clean Si(001)-2×1, band of the Si-Si stretch of SiH bonded to two Cl and Si (mixed with the motion of the slab's own bonds; symmetric Si-Cl stretch of Cl bonded to Si; one mode per cell) at the reacting site after the step SiH2Cl2(g) → SiHCl2* + H* (at the two atoms of one dimer (bare Si and bare Si)), 2.4 nm² cell / r²SCAN+rVV10 (remark: the product may have lower forms) / harmonic frequency 450 cm^-1